DFT results

Cr-doped 2H-MoS2 monolayer (free-standing) with Cr replacing Mo and a neighbouring adsorbed H atom / HSE06 (remark: such sites, shapes and spins missed their lab check) / QB(Cr) at q = -1: 1.23 e / shortest H–S interatomic distance at charge -1: 1.35 Å / height of the H atom above the outermost atomic plane (q = -1): 1.10 Å / QB(H) at q = -1: 0.01 e
zinc blende BP, Cr interstitial / r2SCAN / Bader charge on Cr for defect charge state q = +2: 0.91 e / Bader charge on Cr for defect charge state q = +1: 0.79 e / Bader charge on Cr for defect charge state q = 0: 0.67 e
ferroelectric LiNbO3, Cr interstitial / r2SCAN (remark: the guest may have taken a host atom's site) / Bader charge on Cr for defect charge state q = +6: 2.29 e / Bader charge on Cr for defect charge state q = +5: 2.21 e / Bader charge on Cr for defect charge state q = +4: 2.09 e / Bader charge on Cr for defect charge state q = +3: 1.88 e
ordered In0.75Al0.25As (P-43m), Cr atom occupying an Al lattice site, alloy with an ordered atomic arrangement / r2SCAN+rVV10 / Bader charge on Cr for defect charge state q = +1: 1.04 e / Bader charge on Cr for defect charge state q = 0: 1.04 e / Bader charge on Cr for defect charge state q = -1: 0.95 e
Cr_S defect in a free-standing 2H-WS2 monolayer / HSE06 (remark: such sites, shapes and spins missed their lab check) / QB(Cr) at q = -1: 0.68 e
alpha-Si3N4 (P31c), interstitial Cr / r2SCAN / Bader charge on Cr for defect charge state q = +3: 1.63 e / Bader charge on Cr for defect charge state q = +2: 1.35 e / Bader charge on Cr for defect charge state q = +1: 0.92 e / Bader charge on Cr for defect charge state q = -1: 0.68 e / Bader charge on Cr for defect charge state q = -3: 0.36 e
B3 AlSb, Cr interstitial / r2SCAN+rVV10 / Bader charge on Cr for defect charge state q = +2: 0.73 e / Bader charge on Cr for defect charge state q = +1: 0.63 e
hexagonal BN, Cr atom occupying a B lattice site / r2SCAN+rVV10 / Bader charge on Cr for defect charge state q = +1: 1.72 e / Bader charge on Cr for defect charge state q = 0: 1.56 e
rutile TiO2, Cr interstitial / r2SCAN / Bader charge on Cr for defect charge state q = +6: 2.25 e / Bader charge on Cr for defect charge state q = +4: 2.03 e / Bader charge on Cr for defect charge state q = +3: 1.81 e / Bader charge on Cr for defect charge state q = +2: 1.73 e
zinc-blende ZnSe (F-43m), Cr on Zn's site / r2SCAN / Bader charge on Cr for defect charge state q = +2: 1.28 e / Bader charge on Cr for defect charge state q = +1: 1.25 e / Bader charge on Cr for defect charge state q = 0: 1.11 e / Bader charge on Cr for defect charge state q = -1: 0.81 e
zinc blende AlP, Cr interstitial / r2SCAN / Bader charge on Cr for defect charge state q = +2: 0.90 e / Bader charge on Cr for defect charge state q = +1: 0.75 e
Pb2ZrTiO6 (R3m), Cr interstitial / r2SCAN / Bader charge on Cr for defect charge state q = +6: 1.95 e / Bader charge on Cr for defect charge state q = +5: 1.89 e / Bader charge on Cr for defect charge state q = +4: 1.81 e / Bader charge on Cr for defect charge state q = +3: 1.60 e / Bader charge on Cr for defect charge state q = +2: 1.38 e